{"compound": "orthorhombic dimolybdenum carbide (Mo2C)", "space_group": "Pbcn", "system": "Mg-on-Mo substitution (Mg(Mo)), chemical-potential range limited by precipitation of the pure elements or by vacancies forming spontaneously, without other compounds as competing phases", "method": "r2SCAN meta-GGA", "remark": "not checked against measurements", "dissolution energy of Mg from bulk Mg (Mo-rich) [eV]": 0.58, "dissolution energy of Mg from bulk Mg (C-rich) [eV]": 0.32}
{"compound": "cubic Mo3Al", "space_group": "Pm-3n", "system": "carbon trapped by the aluminum vacancy, C adjacent to 6 Mo, counting the cost of creating the vacancy, diamond as C source, pure Al as sink for the removed atom", "method": "RPBE on rescaled r²SCAN geometries", "remark": "not checked against measurements", "solution energy E_sol excluding zero-point energy [eV]": 4.14}
{"compound": "hexagonal tungsten carbide (WC)", "space_group": "P-6m2", "system": "Os-on-W substitution (Os(W)), chemical-potential range limited by precipitation of the pure elements or by vacancies forming spontaneously, without other compounds as competing phases", "method": "optB86b-vdW on r²SCAN geometries", "remark": "not checked against measurements", "dissolution energy of Os from bulk Os (W-rich) [eV]": 1.10, "dissolution energy of Os from bulk Os (C-rich) [eV]": 0.61}
{"compound": "an extra La atom in amorphous WSi2", "system": "relaxed from the largest voids, mean over sites", "method": "RPBE on r²SCAN geometries", "remark": "not checked against measurements; a learned potential made the glass", "E_sol vs. bulk La [eV]": -0.39}
{"compound": "glassy SnO2", "system": "one Ne atom, at the minimum-energy site of one simulation cell, centre 2.7 Å from the closest atom of the guest-free glass, closest contact Ne···O = 2.73 Å", "method": "r²SCAN on r²SCAN+rVV10 geometries", "remark": "not checked against measurements; a learned potential made the glass", "E_sol (vs. free gas, < 0 if bound) [eV]": 0.00}
{"compound": "orthorhombic titanium monosilicide (TiSi)", "space_group": "Pnma", "system": "Ta in an interstitial position (Ta(i))", "method": "r2SCAN meta-GGA", "remark": "not checked against measurements; it pushes an atom of Ti off its site", "Ta defect formation energy (reference: elemental bulk Ta) [eV]": 5.64}
{"compound": "trigonal Ni2Al3", "space_group": "P-3m1", "system": "Ir-on-Al substitution (Ir(Al)), lowest-energy inequivalent site, rich limits bounded by the elemental phases or spontaneous vacancy formation, competing compounds not considered", "method": "r2SCAN meta-GGA", "remark": "not checked against measurements", "dissolution energy of Ir from bulk Ir (Ni-rich) [eV]": 0.27, "dissolution energy of Ir from bulk Ir (Al-rich) [eV]": 1.33}
{"compound": "hexagonal niobium diboride (NbB2)", "space_group": "P6/mmm", "system": "O in an interstitial position (O(i)), ground-state configuration, O adjacent to 2 B, O2 gas as the O reservoir", "method": "RPBE on rescaled r²SCAN geometries", "remark": "not checked against measurements; the real crystal is probably full of vacancies, unlike this ideal one", "solution energy E_sol excluding zero-point energy [eV]": 2.14, "solution energy E_sol with r²SCAN ZPE [eV]": 2.22}